{"compound": "CdAu2SiSeTe3", "space_group": "Cm", "method": "r2SCAN", "electron band mass [m_e]": 0.08}